Computed values

Task: estimate the r2SCAN+U result for Sr2GdMoO6 (P21/c, No. 14).
Answer: crystallographic density Dx 6.14 g/cm^3 and energy relative to the most stable decomposition products 10 meV/atom

In experiments on Hf2Al (I4/mcm), the density is 10.283 g/cm³ (X-ray).
Q: What does r2SCAN give for Hf2Al (I4/mcm)?
A: The crystallographic density Dx is 10.50 g/cm^3, the energy relative to the most stable decomposition products is 37 meV/atom, the cohesive energy is 5.75 eV per atom and the DOS at the Fermi level is 0.87 per eV per atom.

Q: What does r2SCAN give for ZnGeTeO6 (P312, No. 149)?
A: The crystallographic density Dx is 6.19 g/cm^3, the energy relative to the most stable decomposition products is 5 meV/atom and the cohesive energy is 4.16 eV per atom.

Task: estimate the r2SCAN+rVV10 result for Li2Ag (P6/mmm, No. 191).
Answer: crystallographic density Dx 4.24 g/cm^3, energy relative to the most stable decomposition products 10 meV/atom, cohesive energy 2.24 eV per atom and DOS at the Fermi level 0.33 per eV per atom

Task: estimate the r2SCAN+rVV10 result for Sc4SbTe3 (Cmmm, No. 65).
Answer: crystallographic density Dx 5.62 g/cm^3, energy relative to the most stable decomposition products 49 meV/atom, cohesive energy 4.65 eV per atom and DOS at the Fermi level 0.61 per eV per atom

In experiments on SiSeS (phase not stated), the density is 2.67 g/cm³ (orthorhombic, shock-synthesised, X-ray density).
Q: What does vdW-DF-cx give for SiSeS (P21/c, No. 14)?
A: The crystallographic density Dx is 3.13 g/cm^3 and the energy relative to the most stable decomposition products is 7 meV/atom.

Q: What does r2SCAN+rVV10 give for SrCaSn (Pnma, No. 62)?
A: The crystallographic density Dx is 3.96 g/cm^3, the energy relative to the most stable decomposition products is -36 meV/atom and the cohesive energy is 3.36 eV per atom.

Q: What does r2SCAN give for Nb6RhAu (Pm-3, No. 200)?
A: The crystallographic density Dx is 10.23 g/cm^3, the energy relative to the most stable decomposition products is 2 meV/atom, the cohesive energy is 6.15 eV per atom and the DOS at the Fermi level is 0.87 per eV per atom.

Task: estimate the r2SCAN+rVV10 result for LuSc3Mn4Si4 (Pm, No. 6).
Answer: crystallographic density Dx 5.30 g/cm^3, energy relative to the most stable decomposition products -4 meV/atom, cohesive energy 4.88 eV per atom and DOS at the Fermi level 0.61 per eV per atom

In experiments on Cu3VS4 (P-43m), the density is 4 g/cm³ (sulvanite).
Q: What does r2SCAN give for sulvanite Cu3VS4 (P-43m)?
A: The crystallographic density Dx is 3.95 g/cm^3, the energy relative to the most stable decomposition products is -122 meV/atom and the cohesive energy is 4.24 eV per atom.

As measured, BaGd2Se4 (Pnma) has a density of 6.11 g/cm³ (CaFe2O4 type, pycnometry).
Task: estimate the r2SCAN result for BaGd2Se4 (Pnma).
Answer: crystallographic density Dx 6.12 g/cm^3, energy relative to the most stable decomposition products -61 meV/atom and cohesive energy 5.16 eV per atom

Task: estimate the r2SCAN result for CuAsO4 (C2/c, No. 15).
Answer: crystallographic density Dx 4.15 g/cm^3, energy relative to the most stable decomposition products 58 meV/atom and cohesive energy 3.98 eV per atom